Mn₅Ge (manganese germanide) [Cmmm, orthorhombic]
functional: PBEsol
remark: doubtful
net spin moment: 0.52 μB per atom

ordered Zn₀.₃₇₅Cd₀.₁₂₅Hg₀.₅Te [Cm, monoclinic]
functional: PBEsol
formation energy referenced to the P3m1 phases of CdHgTe₂ and ZnHgTe₂: 1.388 meV per atom

3R β-CuCNS [R3m], Mo substituting for Cu, 1 in 8
functional: HSE06
remark: doubtful: it includes the strain energy of another functional's geometry
ΔE_sub: 3.70 eV

Ti-Ga compound Ti₃Ga [Pm3̄n, cubic], Ga_Ti⁰, 32-atom cell, Ga-rich
functional: PET-MAD-S 1.6 (machine-learned potential)
ΔEf: -0.46 eV

Ba3CoTa2O9 [P-3m1], W substituting for Ta, 1 in 4
functional: rev-vdW-DF2+U
total magnetic moment per cell: 5.001 Bohr magnetons
maximum site-projected spin moment: 2.685 Bohr magnetons

Rh2ZnGe [Fm-3m]
functional: HSE06
electronic density of states near the Fermi level (within about 0.2 eV): 0.274 states/eV per atom
mean magnitude of the group velocity on the Fermi surface: 6.158 10⁵ m/s

TiCr2 [Fd-3m], Rh substituting for Ti, 1 in 8
functional: HSE06
electronic density of states near the Fermi level (within about 0.4 eV): 0.573 states/eV per atom

W3VS7Se [P3m1], neutral S vacancy (site 6 of 7), 36-atom cell
functional: rVV10
electronic density of states near the Fermi level (within about 0.4 eV): 0.191 states/eV per atom
spin polarization near EF: -27.99 %
total magnetic moment per cell: 2.477 Bohr magnetons
maximum site-projected spin moment: 0.758 Bohr magnetons

BaCoF₆ (barium cobalt fluoride) [R3̄m, rhombohedral], (112̄0) surface, 7.3 Å film
functional: r2SCAN+rVV10
electron affinity: 7.81 eV

Ag₂CdGeS₄ [Pna2₁, orthorhombic], Sn_Ge, 1 in 4
functional: HSE06
a-axis length: 13.95 Å
unit-cell parameter b: 8.154 Å
lattice constant c: 6.674 Å
doped-site bond distance d_avg, averaged over the 4 nearest neighbours: 2.400 Å
relative change in mean atomic volume: 1.629 %

WC-type ZrTe
functional: LDA
electronic density of states near the Fermi level (within about 0.4 eV): 0.309 states/eV per atom

NiAs-type AlP, Pd_Al, 1 in 24
functional: BLYP
remark: doubtful: it includes the strain energy of another functional's geometry
ΔE_sub: 0.75 eV

MgZn₅S₅Se [Cm, monoclinic], Sᵢ⁰, 36-atom cell
functional: DD-r2SCANH
calculated widest gap in the density of states around EF: 3.033 eV
calculated gap between the highest occupied and lowest unoccupied levels: 3.033 eV

Ti2Ru [I4/mmm], (100) surface, 7.6 Å film
functional: vdW-DF-cx
work function φ: 3.05 eV

Hf₃TaSe₈ (hafnium tantalum selenide), Ta_Hf⁰ (site 2 of 2) in a sheet, 36-atom cell
functional: r2SCAN
work function φ: 5.11 eV

Ta-Mn-Co compound TaMnCo₂ [Fm3̄m, cubic], (110) surface, 6.2 Å film
functional: HISS
electronic density of states near the Fermi level (within about 0.2 eV): 0.329 states/eV per atom
spin polarization near EF: 57.53 %
maximum site-projected spin moment: 4.261 Bohr magnetons

NaMg₂AlS₄ (sodium magnesium aluminum sulfide) [I4̄2m, tetragonal]
functional: DD-RSH-CAM
calculated energy band gap: 5.33 eV

Sc4GeSe3 [I4/mmm]
functional: HSEsol
electronic density of states near the Fermi level (within about 0.4 eV): 0.333 states/eV per atom

Ti2VC2 [C2/m], (001) surface, 11.0 Å film
functional: PBEsol
surface energy per unit area: 2.74 J/m²

Pd-Zn-Ga-Sn compound Pd₄Zn₂GaSn [P4/mmm, tetragonal], Sn_Pd⁰, 32-atom cell
functional: r2SCAN+SOC
electronic density of states near the Fermi level (within about 0.4 eV): 0.319 states/eV per atom

Ti4Ta4W3 [C2/m], (100) surface, 14.4 Å film
functional: r2SCAN+SOC
electronic density of states near the Fermi level (within about 0.2 eV): 1.187 states/eV per atom

Ti₂InN MAX phase, Mg_In, 1 in 8
functional: r2SCAN+D3(BJ)
ΔE_sub: 0.40 eV

InGa2N2As [Imm2], (010) surface, 3.6 Å film
functional: r2SCAN
work function φ: 3.47 eV

KOsF₆ (potassium osmium fluoride) [R3̄, rhombohedral], (112̄0) surface, 3.8 Å film
functional: vdW-DF-C09
surface energy per unit area: 0.25 J/m²